{"compound": "low-density a-InGaZnO4 (ρ = 5.24 g/cm³)", "system": "Zn atom (bonded to 4 O; 3.39 Å from the defect) at interstitial H (charge +1; as a hydroxyl; nearest metals Ga at 2.3 Å, Zn at 2.6 Å, In at 2.6 Å, Zn at 3.1 Å and Zn at 3.4 Å)", "method": "HSE06 on r2SCAN geometries", "remark": "such values missed their lab check; a learned potential made the glass", "C_Q (e²qQ/h) of ⁶⁷Zn [MHz]": 26.0}
{"compound": "ordinary Si-O bond in the near-interface region of a-SiO2 on a-InGaZnO4, model 2", "system": "2.1 Å into the amorphous SiO2 from interface 1, total charge 0, reaction: Si-O + a free H atom → Si• + H-O", "method": "HISS", "remark": "one path at one site in one model; an end point may not be fully relaxed; the path dips below its start; the path dips below its end; not checked against measurements", "energy change of the reaction (products minus reactants) [eV]": 0.45}
{"compound": "gas-phase dissociative electron attachment e⁻ + BH(OtBu) → B(OtBu) + H⁻", "method": "CCSD(T)//ωB97X-D3(BJ)", "remark": "not checked against measurements", "thermochemical threshold E_th(0 K) [eV]": 1.51}
{"compound": "a single Cu adatom on W(110) with Pd in a quarter of its top layer", "method": "DFT-PBEsol", "remark": "not checked against measurements; the added element's arrangement is assumed", "adatom migration barrier for hopping in the most favourable direction [eV]": 0.477, "E_exch, barrier for swapping with a top-layer atom [eV]": 0.648}
{"compound": "decomposition of adsorbed CCHCCHCO to adsorbed CHCCHC and adsorbed CO on the Ir(111) surface", "method": "rev-vdW-DF2", "remark": "this method missed its lab check", "barrier height from the adsorbed reactant to the transition state [eV]": 0.72}
{"compound": "α-cristobalite SiO2(101) with 4.9 single silanols per nm²", "system": "Si atom (in C6H14NSi; bonded to N and 2 C, and to O of the surface) of the adsorbed product of the step O-H* + SiMe3(NC4H8) → O-SiMe2(NC4H8)* + CH4, coverage 0.61 per nm²", "method": "r2SCAN ΔSCF on r2SCAN+rVV10 geometries", "remark": "not checked against measurements; the product may have lower forms", "core-level Si 2p3/2 binding-energy shift (relative to Si bonded to N and 3 C in gaseous SiMe3(NC4H8)) [eV]": 1.28, "initial-state part of the Si 2p3/2 shift (relative to Si bonded to N and 3 C in gaseous SiMe3(NC4H8)) [eV]": 1.72, "final-state (screening) part of the Si 2p3/2 shift (relative to Si bonded to N and 3 C in gaseous SiMe3(NC4H8)) [eV]": -0.44}
{"compound": "the product complex of the gas-phase abstraction TiCl4 + SiH3 → TiCl3 + SiH3Cl", "system": "doublet", "method": "r2SCAN-D4//ωB97X-D3(BJ)", "remark": "not checked against measurements", "ΔH(298 K) relative to separated reactants [kJ/mol]": -74.7}
{"compound": "pyridine adsorbed on Si(100)-(2×1), with one F on each dimer atom", "system": "coverage 0.85 per nm², reacted: its N on 1 Si, 1 of its C on 1 Si, inserted into a surface bond, and in the surface 1 Si-Si bond opened", "method": "rev-vdW-DF2//r2SCAN+rVV10", "remark": "not checked against measurements; other products may be lower", "adsorption energy with surface reaction, referenced to the gas-phase molecule (exothermic negative) [eV]": -0.55}
{"compound": "bare Ru(0001)", "system": "Si atom (in SiH; bonded to H, and to 3 Ru of the surface) of the adsorbed product of the step SiH3* → SiH2* + H* (earlier: SiH4 dissociates at its bond to H), coverage 0.99 per nm²", "method": "PBEsol ΔSCF on r2SCAN+rVV10 geometries", "remark": "not checked against measurements; the product may have lower forms", "XPS chemical shift of Si 2p3/2 vs. Si bonded to 4 H in SiH4(g) (adsorbate-free surface work function added) [eV]": -2.92}
{"compound": "gas-phase dissociative electron attachment e⁻ + Rh(acac)3 → Rh(acac)2 + acac⁻", "system": "acac: acetylacetonato", "method": "ωB97M-V//ωB97X-D3(BJ)", "remark": "not checked against measurements", "thermochemical threshold E_th(0 K) [eV]": 0.13}
{"compound": "ε-InAu3", "system": "averaged over orientations, single crystal with fully diffuse surfaces, with the a axis shorter than b", "method": "r2SCAN + SOC + a Boltzmann size-effect model", "remark": "not checked against measurements; its bulk resistivity comes from a calculation that missed its lab check", "ρ(295 K) of a square wire, w = h = 5 nm [μΩ-cm]": 34.0, "ρ(295 K) of a square wire, w = h = 10 nm [μΩ-cm]": 24.0, "ρ(295 K) of a square wire, w = h = 20 nm [μΩ-cm]": 18.9, "ρ(295 K) of a square wire, w = h = 50 nm [μΩ-cm]": 16.1}
{"compound": "reaction Al(MeCp)Cl* → AlCl* + (MeCp)* on Al/Sc-terminated Al3Sc(111)", "method": "r2SCAN+rVV10//rev-vdW-DF2", "remark": "the same calculation in rev-vdW-DF2 missed its lab check; the saddle is mainly another motion than the bond's breaking", "barrier height from the adsorbed reactant to the transition state [eV]": 0.27}
{"compound": "B19 IrMo", "space_group": "Pmma", "system": "r2SCAN structure, axes b < a < c", "method": "LAK", "a-axis ρ₀λ figure of merit in the constant-mean-free-path approximation [×10⁻¹⁶ Ω m²]": 6.48, "ρ₀λ product along b (constant mean free path approximation) [×10⁻¹⁶ Ω m²]": 6.25, "ρλ along the c axis at constant λ [×10⁻¹⁶ Ω m²]": 8.43, "resistivity × mean free path (constant MFP, based on direction-averaged conductivity) [×10⁻¹⁶ Ω m²]": 6.93}
{"compound": "ordinary Al–O bond in the vicinity of the interface of amorphous Al2O3 on amorphous SiO2", "system": "0.6 Å into the amorphous Al2O3 from interface 1, total charge 0, reaction: Al-O + H2O → Al-OH + H-O", "method": "DFT (r2SCAN)", "remark": "one path at one site in one model; the bonds that change differ from those named; an end point may not be fully relaxed; the path dips below its end; not checked against measurements", "energy change of the reaction (products minus reactants) [eV]": 0.95}
{"compound": "isolated neutral Ir–Hg atom pair", "system": "lowest electronic state found, head-on collision, by centre-of-mass energy", "method": "scalar-relativistic ωB97M-V", "remark": "not checked against measurements", "classical turning point at 300 eV [Å]": 1.033, "classical turning point at 1000 eV [Å]": 0.788, "classical turning point at 3000 eV [Å]": 0.594}
{"compound": "rhombohedral perovskite AlBiO3", "method": "DFT (LDA)", "remark": "not checked against measurements; the cell is polar, so this may be a frozen ferroelectric's response", "static k value (at 0 K)": 55}
{"compound": "gaseous InH3(NH3)", "system": "name: amminetrihydridoindium", "method": "ωB97M-V//ωB97X-D3(BJ)", "energy change on geometry relaxation after vertical ionization of the neutral (cation breaks into loosely associated fragments) [eV]": -1.88}
{"compound": "amorphous In-Ga-Zn oxide (In:Ga:Zn = 2:1:1)", "system": "O atom (of those within 4 Å) whose 1s level changes most at interstitial H (charge -1)", "method": "HSE06 ΔSCF on r2SCAN geometries", "remark": "not checked against measurements; a learned potential made the glass; some sites include a lasting rearrangement of the glass; most sites probably have a lower form", "O 1s ΔBE spread (1σ over 27 sites) [eV]": 0.41}
{"compound": "the gas-phase ion-pair formation e⁻ + CuH(dmap) → CuH⁻ + dmap⁺ (rearranged) + e⁻", "system": "dmap: 1-dimethylamino-2-propoxo", "method": "PBE0-D3(BJ)//ωB97X-D3(BJ)", "remark": "not checked against measurements", "thermochemical threshold E_th(0 K) [eV]": 7.11}
{"compound": "clean Ge0.875Sn0.125(001)-(2×1), coherently strained to the Ge lattice constant (−1.9%)", "system": "reaction SiH2Cl2(g) → SiHCl2* + H* (dissociative adsorption) at the two atoms of one dimer (bare Ge and bare Ge), 2.56 nm² cell", "method": "transition-state theory on r2SCAN+rVV10", "remark": "this method missed its lab check on barriers; one random arrangement of the alloy", "log10 of the reaction rate per free site in s⁻¹ from the gas at 1 Torr and 300 °C": 0.2, "log10 of the reaction rate per free site in s⁻¹ from the gas at 1 Torr and 400 °C": 0.3, "log10 of the reaction rate per free site in s⁻¹ from the gas at 1 Torr and 500 °C": 0.5, "common logarithm of the rate constant in s⁻¹ for the adsorbed reactant to cross the barrier at 300 °C": 7.9, "common logarithm of the rate constant in s⁻¹ for the adsorbed reactant to cross the barrier at 400 °C": 8.4, "common logarithm of the rate constant in s⁻¹ for the adsorbed reactant to cross the barrier at 500 °C": 8.9}
{"compound": "a free-standing (110) film of 3 cation layers cut from monoclinic (P21/c) Hf0.5Zr0.5O2", "system": "Hf and Zr in alternate planes, bare", "method": "HSE06 on r2SCAN+rVV10 geometries", "remark": "not checked against measurements", "E_rel of the parent crystal (reference: bulk monoclinic P21/c) [meV per cation]": 0.1}
{"compound": "TiSi2", "space_group": "Fddd", "system": "unsupported 0.62-nm-thick nanosheet with (010) faces, made, with a the shortest axis and c the longest, 9 atomic layers, both faces Si-terminated and cut 0.72 Å above the next Ti layer", "method": "PBEsol on rescaled r2SCAN geometries", "remark": "this method missed its lab check on elements' work functions", "electron work function [eV]": 4.58}
{"compound": "aqueous oxidation of the Si-C bond of Si(OH)3-CH2SiH3 (a cluster model of SiC or SiCO) by H2O2 with F⁻", "system": "3 further explicit waters, etchant at 1 mol/L, its parts already together, multistep oxidation", "method": "ωB97M-V/C-PCM//B3LYP-D4", "remark": "this method missed its lab check; the change with temperature is unreliable", "log10(k_Eyring/s⁻¹) per bond at 80 °C with 1 mol/L pre-associated etchant": -11.7}
{"compound": "bare monoclinic HfO2(-111)", "system": "band of the Mo-O stretch of O bonded to two Hf and Mo (one mode per cell) at the reacting site after the step MoO2Cl2 → MoO2Cl* + Cl*, 1.3 nm² cell", "method": "r2SCAN+rVV10", "remark": "the product may have lower forms", "average length of the stretching bonds [Å]": 1.846, "Cartesian force constant of the bonded pair projected onto the bond axis [eV/Å²]": 21.4, "share of the assigned vibration in the band [%]": 79}